Within HSE06, interstitial Zr in monoclinic ZrO2 (P21/c) (net spin 1 μB at charge +1 and 0 μB at charge 0) is found to have a transition level above valence band (+1/0) of 4.55 eV and a transition level below conduction band (+1/0) of 0.74 eV.